| crystal | case | method | average length of the stretching bonds [Å] | Cartesian interatomic force constant along the bond [eV/Å²] | share of the assigned vibration in the band [%] |
|---|---|---|---|---|---|
| α-cristobalite SiO2(101) with 4.9 OCH3 per nm² | band of the O-C stretch of CH3 bonded to O (mixed with the Si-O stretch of O bonded to C and Si; 8 modes per cell), 1.6 nm² cell | r²SCAN+rVV10 | 1.427 | 20.9 | 67 |